DFT results

## methylated amorphous SiO$_{2}$ with 2.8 × 10¹⁴ Si-CH$_{3}$/cm² and 1.4 × 10¹⁴ OH/cm² (SiOCH model), tricarbonyl(trimethylenemethane)ruthenium adsorbed on a full inhibitor layer of HCOOH (bound by HCOOH + OH* → CHO2* + H2O; 1.4 per nm²), less one molecule per cell,, 1.45 nm² surface unit cell
r²SCAN+rVV10 results
remark: not checked against measurements; one patch of a glass that a learned potential made; the slab may have a lower form
energy change on adsorption of the intact molecule (negative if bound): -0.54 eV

## clean W(110), (cyclopentadienyl)tris(dimethylamido)hafnium adsorbed on a full inhibitor layer of butyl(dimethylamino)dimethylsilane (bound by SiMe2(nBu)(NMe2) → SiC8H20N* + ½ H2; 2.0 per nm²), less one molecule per cell,, 1.48 nm² surface unit cell
rev-vdW-DF2//r²SCAN+rVV10 results
remark: not checked against measurements; it binds more strongly between the inhibitors
energy change on adsorption of the intact molecule (negative if bound): -0.82 eV